First-principles data

Hf6MnIn2 (P-62m) was studied in r²SCAN with spin–orbit coupling, where its MAE per unit volume equals 0.41 MJ/m³ and its magnetocrystalline anisotropy (MCA) equals 0.48 meV per magnetic atom.
Cr2Pt8P (P4/mmm) was studied in r²SCAN with spin–orbit coupling, where its MAE per unit volume equals -1.53 MJ/m³, its magnetocrystalline anisotropy (MCA) equals -0.78 meV per magnetic atom and its spin contribution to the magnetization equals 0.44 T.